{"formula": "Mg2ZnBN3", "sg": "P6_3/mmc, no. 194", "xc": "DFT (r2SCAN)", "density [g/cm3]": 3.27, "signed distance to the hull of all other phases (positive above) [meV/atom]": 12, "cohesive energy [eV per atom]": 4.50}
{"formula": "Li4Ta7PoO22", "sg": "R-3, no. 148", "xc": "DFT (r2SCAN)", "modulus of elasticity in shear [GPa]": 30, "Young's modulus (Y) [GPa]": 85}
{"formula": "OsIr2", "sg": "P-3m1, no. 164", "xc": "r2SCAN+rVV10", "average volume per atom [A^3/atom]": 14.0}
{"formula": "ArHgXe34", "sg": "P-6m2", "case": "(10-13) surface", "xc": "r2SCAN+rVV10", "specific surface energy [J/m^2]": 0.07}